Simulation summary

RPBE on rescaled r2SCAN geometries predicts that a pair of C atoms occupying interstitial sites in iridium (space group Fm-3m, No. 225) (108-site cell, pair separation 4.71 Å, no common host neighbours, 6 Ir neighbours per C) (remark: not checked against measurements; may not be converged with the k-mesh) has a binding energy of the complex (positive if association is favoured) of -0.034 eV.
RPBE on r2SCAN+rVV10 geometries gives one Rh atom on free-standing graphene with a single C vacancy, at 2% biaxial tension (remark: the same calculation in r2SCAN+rVV10 missed its lab check) an E<sub>ads</sub> at the most favorable site, referenced to the isolated atom, positive for binding of 7.94 eV, a transition-state energy for penetration relative to the free atom of -4.73 eV, a ΔE at the most stable site, relative to an adatom on the defect-free sheet of -6.83 eV and a ΔE<sub>TS</sub> for passing through the sheet (ref. adatom on pristine sheet) of -3.62 eV.
rev-vdW-DF2 on r2SCAN+rVV10 geometries gives one Na atom on free-standing pristine monolayer h-BN, at 6% biaxial tension (remark: the same calculation in r2SCAN+rVV10 missed its lab check) an E<sub>ads</sub> at the most favorable site, referenced to the isolated atom, positive for binding of 0.16 eV and a transition-state energy for penetration relative to the free atom of 6.91 eV.
rev-vdW-DF2 on r2SCAN+rVV10 geometries predicts that one rhodium atom on an unsupported, defect-free monolayer of InSe (remark: the same calculation in r2SCAN+rVV10 missed its lab check) has an E<sub>ads</sub> at the most favorable site, referenced to the isolated atom, positive for binding of 5.10 eV and a transition-state energy for penetration relative to the free atom of -3.36 eV.
HSE06+rVV10 on r2SCAN+rVV10 geometries gives 1H-WSe<sub>2</sub> monolayer, free-standing, with two side-by-side Se vacancies in the upper Se plane and one Bi atom (remark: the same calculation in r2SCAN+rVV10 missed its lab check) an E<sub>ads</sub> at the most favorable site, referenced to the isolated atom, positive for binding of 3.50 eV, a transition-state energy for penetration relative to the free atom of 3.36 eV, a ΔE at the most stable site, relative to an adatom on the defect-free sheet of -3.15 eV and a ΔE<sub>TS</sub> for passing through the sheet (ref. adatom on pristine sheet) of 3.70 eV.
RPBE on r2SCAN+rVV10 geometries gives one Pt adatom on freestanding perfect h-BN monolayer with the in-plane lattice expanded by 2% biaxially (remark: the same calculation in r2SCAN+rVV10 missed its lab check) an E<sub>ads</sub> at the most favorable site, referenced to the isolated atom, positive for binding of 1.14 eV and a transition-state energy for penetration relative to the free atom of 4.53 eV.
RPBE on r2SCAN+rVV10 geometries predicts that isolated Mn atom on defective free-standing ML GaS (one V_S, upper face) (remark: the same calculation in r2SCAN+rVV10 missed its lab check) has an E<sub>ads</sub> at the most favorable site, referenced to the isolated atom, positive for binding of 2.54 eV, a transition-state energy for penetration relative to the free atom of 0.11 eV, a ΔE at the most stable site, relative to an adatom on the defect-free sheet of -2.62 eV and a ΔE<sub>TS</sub> for passing through the sheet (ref. adatom on pristine sheet) of 0.04 eV.
rev-vdW-DF2 on r2SCAN+rVV10 geometries gives one Ti atom on free-standing single-layer h-BN with a tetravacancy (one N and its three neighbours) where O replaces each of the 6 rim atoms (remark: the same calculation in r2SCAN+rVV10 missed its lab check) an E<sub>ads</sub> at the most favorable site, referenced to the isolated atom, positive for binding of 1.29 eV, a transition-state energy for penetration relative to the free atom of -1.20 eV, a ΔE at the most stable site, relative to an adatom on the defect-free sheet of -0.38 eV and a ΔE<sub>TS</sub> for passing through the sheet (ref. adatom on pristine sheet) of -0.28 eV.
RPBE on rescaled r2SCAN geometries predicts that interstitial O paired with Ti substituting for Cu in copper (space group Fm-3m, No. 225) (cell with 108 lattice sites, defect–defect distance 1.81 Å, 3 bridging host atoms, O 3-fold coordinated to Cu) (remark: not checked against measurements) has a binding energy of the complex (positive if association is favoured) of 1.152 eV.
rev-vdW-DF2 on r2SCAN+rVV10 geometries predicts that one potassium atom on free-standing graphene with a single carbon vacancy whose 3 rim atoms are replaced by nitrogen (remark: the same calculation in r2SCAN+rVV10 missed its lab check) has an E<sub>ads</sub> at the most favorable site, referenced to the isolated atom, positive for binding of 3.25 eV, a transition-state energy for penetration relative to the free atom of 4.88 eV, a ΔE at the most stable site, relative to an adatom on the defect-free sheet of -2.00 eV and a ΔE<sub>TS</sub> for passing through the sheet (ref. adatom on pristine sheet) of 6.13 eV.
r2SCAN+rVV10 predicts that one Ti atom on substrate-free monolayer 1H-WS<sub>2</sub> with a W-centred vacancy including three of its first-shell S atoms (cut from the top face) (remark: this method missed its lab check) has an E<sub>ads</sub> at the most favorable site, referenced to the isolated atom, positive for binding of 7.04 eV, a transition-state energy for penetration relative to the free atom of -6.93 eV, a most favorable site energy measured from bulk titanium of -2.17 eV, a transition-state energy for passing through the sheet, relative to bulk Ti of -2.05 eV, a ΔE at the most stable site, relative to an adatom on the defect-free sheet of -5.17 eV and a ΔE<sub>TS</sub> for passing through the sheet (ref. adatom on pristine sheet) of -5.05 eV.
r2SCAN+rVV10 predicts that Mo adatom on porous free-standing graphene lacking one six-atom ring, with 6 in-plane O atoms taking the place of the rim atoms (remark: this method missed its lab check) has an E<sub>ads</sub> at the most favorable site, referenced to the isolated atom, positive for binding of 1.99 eV, a transition-state energy for penetration relative to the free atom of -0.21 eV, a most favorable site energy measured from bulk molybdenum of 4.00 eV, a transition-state energy for passing through the sheet, relative to bulk Mo of 5.78 eV, a ΔE at the most stable site, relative to an adatom on the defect-free sheet of -1.70 eV and a ΔE<sub>TS</sub> for passing through the sheet (ref. adatom on pristine sheet) of 0.08 eV.
RPBE on r2SCAN+rVV10 geometries gives a lone molybdenum (Mo) atom on free-standing pristine monolayer 1H-MoS<sub>2</sub>, lattice stretched 6% in both in-plane directions (remark: the same calculation in r2SCAN+rVV10 missed its lab check) an E<sub>ads</sub> at the most favorable site, referenced to the isolated atom, positive for binding of 3.39 eV.
rev-vdW-DF2 on r2SCAN+rVV10 geometries gives one Pd atom on free-standing monolayer 1H-MoS2 with two neighbouring empty S columns (remark: the same calculation in r2SCAN+rVV10 missed its lab check) an E<sub>ads</sub> at the most favorable site, referenced to the isolated atom, positive for binding of 4.05 eV, a transition-state energy for penetration relative to the free atom of -1.53 eV, a ΔE at the most stable site, relative to an adatom on the defect-free sheet of -1.70 eV and a ΔE<sub>TS</sub> for passing through the sheet (ref. adatom on pristine sheet) of 0.81 eV.
RPBE on r2SCAN+rVV10 geometries gives one chromium atom on an unsupported, defect-free monolayer of 1T-SnS<sub>2</sub> (remark: the same calculation in r2SCAN+rVV10 missed its lab check) an E<sub>ads</sub> at the most favorable site, referenced to the isolated atom, positive for binding of 2.92 eV and a transition-state energy for penetration relative to the free atom of -0.53 eV.
PBEsol on rescaled r2SCAN geometries gives the Al-Al pair (Al on Ru's site) in Ru (space group P63/mmc) (96-site supercell) (remark: the same calculation in r2SCAN missed its lab check on indium's pairs in Cu and Ag; the interaction reaches far, so further shells and periodic images may matter) a binding energy (most stable structure identified, positive for attraction and negative for repulsion) of 0.099 eV.